Computed values

interfacial diffusion of Mo along the Ti-terminated Ir(111)–TiN(111) coincidence boundary, 16:13 lattice match, 13.9° rotation, strains of 0.8% and 0.8% in TiN by RPBE (remark: the same calculation in r2SCAN missed its lab check; an idealized interface; metastable, as the host can rebuild around the defect) → substitutional molybdenum–iridium vacancy pair energy relative to the most stable molybdenum state there 1.17 eV